Within PET-OMat-S (machine-learned potential), Cd₂PdY₃ (P4/mmm) is found to have a bulk modulus of 65 GPa.
In₅IrHf (P4/mmm) was studied in r2SCAN+D3(BJ)+SOC, where its density of states within about 0.2 eV of the Fermi level equals 0.415 states/eV per atom.
GaSn₂Ti₃Zr₃ (P6̄2m) was studied in PET-OMat-S (machine-learned potential), where its shear modulus (Hill average) equals 57.16 GPa, its Young's modulus (Hill average) equals 145.7 GPa, its elastic constant C11 equals 177.4 GPa, its elastic constant C12 equals 73.04 GPa, its elastic constant C13 equals 81.22 GPa and its elastic constant C33 equals 145.3 GPa.
V₂NbS₂Se₄ (P3m1) (non-spin-polarized) was studied in HLE17 (remark: doubtful: the average over energy may be far from the value at the Fermi level itself, and can even change the other way), where its density of states within about 0.4 eV of the Fermi level equals 0.804 states/eV per atom.
GeSb₄S₇ (P3̄m1) ((0001) biaxial strain, ε = +0.75%) was studied in r2SCAN0, where its calculated band gap equals 1.54 eV.
Within DFT (PBEsol), Ni₃Rh₂ (Immm) is found to have a formation energy of 0.06 eV/atom.
BiScSrBaO₆ (R3) was studied in DFT-LDA, where its mean electron effective mass equals 0.60 m_e.
C₅H₅NTe₃ (P1̄) was studied in DFT-LDA (remark: doubtful: the gap is so narrow that the bands may be inverted), where its mean electron effective mass equals 0.96 m_e.